Computed values

crystal; system; theory; remark; result
F-doped β-Ga2O3 (C2/m, 2.78% of O sites substituted, 1.6×10²¹ cm⁻³); periodic array of neutral dopants, site beside 3 Ga (1 of them tetrahedral), at the undoped r2SCAN lattice, second-lowest competing form, moved to the site beside 3 Ga (2 of them tetrahedral), site symmetry m; r2SCAN meta-GGA; not checked against measurements; "energy relative to the preferred form with site symmetry m 0.39 eV; average F nearest-neighbor distance 2.034 Å; minimum nearest-neighbor bond length d_min of F 1.958 Å; maximum nearest-neighbor (NN) distance d_max of F 2.187 Å; off-centre displacement of fluorine 0.11 Å"
Ce-doped β-Ga2O3 (C2/m, 4.17% of Ga sites substituted, 1.6×10²¹ cm⁻³); periodic array of neutral dopants, site beside 6 O, at the undoped r2SCAN lattice, a competing form, moved to the site beside 4 O, site symmetry m; r2SCAN meta-GGA; not checked against measurements; "energy relative to the preferred form with site symmetry m 0.64 eV; average Ce nearest-neighbor distance 2.134 Å; minimum nearest-neighbor bond length d_min of Ce 2.111 Å; maximum nearest-neighbor (NN) distance d_max of Ce 2.167 Å; off-centre displacement of cerium 0.02 Å; total magnetization per dopant atom 0.82 Bohr magnetons"
4H-SiC:Te (P63mc, [Te] = 1.0×10²¹ cm⁻³, 2.08% of C sites); periodic array of neutral dopants, site beside 4 Si (hexagonal), at the undoped r2SCAN lattice, lowest competing form, moved to the site beside 4 Si (quasi-cubic), site symmetry m; r2SCAN meta-GGA; not checked against measurements; "energy relative to the preferred form with site symmetry m 0.23 eV; average Te nearest-neighbor distance 2.393 Å; minimum nearest-neighbor bond length d_min of Te 2.354 Å; maximum nearest-neighbor (NN) distance d_max of Te 2.509 Å; off-centre displacement of tellurium 0.15 Å"